- amorphous InGaZnO4 of low density (4.75 g/cm³), O atom (bonded to 2 In and 1 Ga; 3.90 Å from the defect) at an O vacancy holding two H (charge +2; as one H on metal and a hydroxyl; the missing O was bonded to 1 In, 1 Ga and 1 Zn; nearest metals Ga at 1.8 Å, In at 2.1 Å, Zn at 2.6 Å, Ga at 3.1 Å and Zn at 3.8 Å): LAK on r2SCAN geometries (remark: such values missed their lab check; a learned potential made the glass) C_Q(¹⁷O) 5.49 MHz